Computed values

LAK on r2SCAN geometries predicts that an H on metal at an O vacancy holding one H (charge -1; with two electrons trapped on metals) in amorphous In-Ga-Zn oxide (In:Ga:Zn = 1:1:2) (remark: such values missed their lab check, which had only other elements; a learned potential made the glass; most sites may ionize in a larger cell; most sites include a lasting rearrangement of the glass; most sites are probably less stable than at charge +1) has an absolute ²H quadrupole coupling constant C_Q, averaged over 13 sites of 0.069 MHz, a ²H C_Q magnitude (min. of 13 sites) of 0.047 MHz, a max abs(C_Q) for ²H over 13 sites of 0.085 MHz, a ²H NQCC (C_Q) magnitude scatter (1σ, N = 13 sites) of 0.012 MHz, a size of the quadrupole coupling C_Q of ²H (mean over the 4 sites where it's bonded to 1 Ga and 1 Zn) of 0.075 MHz and a size of the quadrupole coupling C_Q of ²H (mean over the 4 sites where it's bonded to 1 In and 1 Zn) of 0.067 MHz.
LAK on r2SCAN geometries gives a hydroxyl's H at interstitial H (charge +1) in amorphous In-Ga-Zn oxide (In:Ga:Zn = 2:3:1) (remark: such values missed their lab check, which had only other elements; a learned potential made the glass; some sites include a lasting rearrangement of the glass) an absolute ²H quadrupole coupling constant C_Q, averaged over 8 sites of 0.248 MHz, a ²H C_Q magnitude (min. of 8 sites) of 0.190 MHz, a max abs(C_Q) for ²H over 8 sites of 0.279 MHz and a ²H NQCC (C_Q) magnitude scatter (1σ, N = 8 sites) of 0.029 MHz.
r²SCAN predicts that a hydroxyl's H at interstitial H (charge -1; with two electrons trapped on metals) in amorphous In-Ga-Zn oxide (In:Ga:Zn = 2:2:1) (remark: such values missed their lab check, which had only other elements; a learned potential made the glass; some sites may ionize in a larger cell; some sites aren't minima in HSE06; some sites include a lasting rearrangement of the glass; most sites are probably less stable than at charge +1) has a site-averaged ²H NMR quadrupolar coupling magnitude C_Q (5 sites whose oxygen is bonded to 2 indium and 1 zinc neighbours) of 0.233 MHz, a size of the quadrupole coupling C_Q of ²H (mean over the 6 sites where its O is bonded to 3 In) of 0.218 MHz, a site-averaged ²H NMR quadrupolar coupling magnitude C_Q (4 sites whose oxygen is bonded to 1 indium and 1 gallium neighbours) of 0.248 MHz and a size of the quadrupole coupling C_Q of ²H (mean over the 4 sites where its O is bonded to 1 In, 1 Ga and 1 Zn) of 0.254 MHz.
r²SCAN predicts that an H on metal at an O vacancy holding one H (charge -1; with two electrons trapped on metals) in amorphous InGaZnO_x (In/Ga/Zn molar ratio 1/3/2) (remark: such values missed their lab check, which had only other elements; a learned potential made the glass; some sites may ionize in a larger cell; some sites aren't minima in HSE06; some sites include a lasting rearrangement of the glass; most sites are probably less stable than at charge +1) has an absolute ²H quadrupole coupling constant C_Q, averaged over 17 sites of 0.063 MHz, a ²H C_Q magnitude (min. of 17 sites) of 0.036 MHz, a max abs(C_Q) for ²H over 17 sites of 0.088 MHz, a ²H NQCC (C_Q) magnitude scatter (1σ, N = 17 sites) of 0.016 MHz, a size of the quadrupole coupling C_Q of ²H (mean over the 5 sites where it's bonded to 1 Ga) of 0.076 MHz and a size of the quadrupole coupling C_Q of ²H (mean over the 3 sites where it's bonded to 1 Ga and 1 Zn) of 0.057 MHz.